DD-r2SCANH predicts that rhombohedral Br₆Li₂SbTl (No. 148) has a calculated band gap of 4.0 eV.
HSE06 gives triclinic Au₂La₂OS₅ (No. 1) a calculated band gap of 1.6 eV.
PBEsol predicts that rhombohedral Ca₂HgSe₄Zn (No. 160) has a calculated band gap of 0.6 eV.
TASK predicts that monoclinic GaLaSe₂ (No. 4) ((001)-plane biaxial strain: +1%) has a calculated band gap of 1.4 eV.
LDA predicts that In4N2PAs (I-4) (-1.5% biaxial strain in the (001) plane) has a calculated band gap of 0.0 eV.
When HfO4Si (amorphous) at ambient pressure is measured, the band gap is 6.0 eV. PBE0 predicts that tetragonal HfO₄Si (No. 141) (under an applied pressure of 10 GPa) has a calculated band gap of 8.3 eV.
evGW0@r2SCAN gives SnSiO3 (R-3) (on the lattice of ZnSiO3) (remark: doubtful: a control may not isolate what it is meant to, or may not be quite as described) a calculated band gap of 1.6 eV.
HSE06 gives orthorhombic GeLiNO (No. 59) a calculated band gap of 3.4 eV.
HISS gives tetragonal NiRuSi₂Zr (No. 119) a calculated band gap of 0.0 eV.
HSE06 predicts that orthorhombic GeLuNO₂ (No. 74) (in the unit cell of LaGeNO₂) has a calculated band gap of 2.0 eV.
PBEsol predicts that TaAg2Cu3 (P4mm) (at 4 GPa) has a calculated band gap of 0.0 eV.
AM05 gives TiVSi (P4/nmm) a calculated band gap of 0.0 eV.